Calculated properties

According to HSE, IrMnBaAs2(100) surface [I-4m2] (5.9-Å-thick slab) (remark: not the ground state; doubtful: it includes the strain energy of another functional's geometry) has a surface energy of 0.77 J/m2.
At the r²SCAN level, the (110) surface of Co2AgAl3 [P4/mmm] (8.0 Å film) (remark: doubtful: it includes the strain energy of another functional's geometry) shows a surface energy of 1.85 J/m2.
At the HISS level, the (0001) surface of CmCl3 [P63/m] (10.3 Å film) (remark: doubtful: it includes the strain energy of another functional's geometry) shows a surface energy of 0.37 J/m2.
According to LDA, BaKSb(110) surface [F-43m] (14.4-Å-thick slab) (remark: doubtful: it includes the strain energy of another functional's geometry) has a surface energy of 0.39 J/m2.
At the HSE level, SnCaN2(11-20) surface [R-3m] (13.2-Å-thick slab) (remark: doubtful: it includes the strain energy of another functional's geometry) shows a surface energy of 1.78 J/m2.
According to SevenNet-l3i5 (machine-learned potential), the (001) surface of Sr3SeTe2 [Immm] (6.9 Å film) has a surface energy of 0.53 J/m2.
At the r2SCAN+rVV10 level, Sn6AuNi(10-10) surface [R-3] (3.7-Å-thick slab) shows a surface energy of 0.64 J/m2.
At the GGA-PBEsol level, Bi2AsS2(010) surface [C2/m] (4.0-Å-thick slab) shows a surface energy of 0.43 J/m2.